Task: estimate the r²SCAN+rVV10 with HSE06 band edges result for interstitial O in CdMoTeO6 [P-421m].
Answer: (2+/+) level relative to the valence band maximum 1.08 eV, (2+/+) level's depth below the conduction band minimum 3.24 eV, (+/0) level relative to the valence band maximum 1.30 eV, (+/0) level's depth below the conduction band minimum 3.02 eV, (0/2−) level relative to the valence band maximum 2.13 eV and (0/2−) level's depth below the conduction band minimum 2.19 eV